Simulation summary

When the point defect Vac_O⁰ (next to 2 Cu and 4 Mg) in Mg₅CuNi₂O₈ [P4/mmm, no. 123] (32 atoms per supercell) is calculated with HSE06, the net spin magnetisation per cell is 7.999 μB and the highest spin moment of any atom is 1.729 μB. When the point defect Ag_Pd⁰ (site 1 of 4) in Pd₈AgZn₂ [C2/m, no. 12] (33 atoms per supercell) is calculated with r2SCAN+SOC, the DOS within ~0.4 eV of E_F is 0.658 states/eV per atom. When a (100) slab of Cd₂SnSiP₄ [I4̄, no. 82] (slab thickness = 8.6 Å) is calculated with HSE06, the calculated minimum direct band gap is 1.546 eV. We ran OFR2 on FeCo₂Al₃ [P4/mmm, no. 123] and found that its total magnetic moment per atom is 0.06 μ_B/atom. We ran LDA on CaMg₈Al₄ [C2/m, no. 12] and found that its DOS within ~0.4 eV of E_F is 0.379 states/eV per atom. We ran r²SCAN on Nb substituting for Ta (site 1 of 2) in Zr2Ta2MoC5 [Cm] (1 in 6) and found that its ΔE_sub is 0.11 eV. When the point defect As_O (4-fold site) in hexagonal gadolinium oxide [P3̄m1, no. 164] (1-in-18 replacement) is calculated with PBEsol, the unit-cell parameter a is 3.781 Å, the cell length c is 5.945 Å, the avg. dopant–NN distance (4 neighbors) is 2.713 Å and the ΔV_atom/V_atom is 6.306 %. When the (100) surface of GaAl4As4Sb [I-4m2] (4.1 Å film) is calculated with PBEsol, the EA is 3.79 eV. When the (100) surface of CsK2OsO4 [I-4m2] (6.4 Å film) is calculated with HSE06, the calculated band gap is 1.52 eV. When Ru₃Ir₂Ni [P3m1, no. 156] is calculated with SevenNet-l3i5 (machine-learned potential), the C44 is 67.31 GPa, the Poisson's ratio from the Hill-averaged bulk and shear moduli is 0.364, the longitudinal wave velocity of the polycrystalline aggregate is 5.064 km/s, the polycrystalline transverse sound velocity is 2.341 km/s and the Debye temperature from elastic constants is 325.7 K. When the point defect Al_Mg in CaMgGa₂ [P4/mmm, no. 123] (1-in-8 replacement) is calculated with HSE06 (remark: doubtful), the ΔE_sub is 0.31 eV. We ran r²SCAN on the point defect Br_Te in ScTlTe₂ [R3̄m, no. 166] (1-in-14 replacement) and found that its unit-cell parameter a is 4.231 Å, its cell length c is 24.50 Å, its avg. dopant–NN distance (3 neighbors) is 2.891 Å and its ΔV_atom/V_atom is -0.635 %. When SrIr₂In₂ [Fmmm, no. 69] is calculated with PBEsol, the unit-cell parameter a is 6.314 Å, the lattice parameter b is 6.336 Å, the cell length c is 10.99 Å, the crystal density is 10.60 g/cm^3, the average distance from each atom to its closest neighbor is 2.728 Å and the mean nearest-neighbour (NN) distance of strontium for a coordination number of 16 is 3.464 Å. We ran r2SCAN+D3(BJ)-ATM on the point defect Sn_Al in SrAlSi₂ [P3̄m1, no. 164] (dopant: Sn, 12.5%) and found that its DOS within ~0.4 eV of E_F is 0.181 states/eV per atom. We ran PBEsol on a (001) slab of rhodium diarsenide [P2₁/c, no. 14] (slab thickness = 11.2 Å) and found that its work function Φ is 4.80 eV. When a (101) slab of Rh₄CuAl₅ [P4/mmm, no. 123] (slab thickness = 11.6 Å) is calculated with r2SCAN+SOC, the work function Φ is 3.92 eV.